DFT results

r²SCAN predicts that rhombohedral Sc₄NiRh₂Ag (space group No. 166) has an interband ε2 (3 eV) of 9.0 and an interband ε2 (5 eV) of 11. r²SCAN+SOC predicts that hexagonal LaMnNi₃Al (space group No. 187) has a magnetic anisotropy constant of -0.76 MJ/m³, a magnetic anisotropy energy of -0.44 meV per magnetic atom and a spin magnetisation of 0.51 T.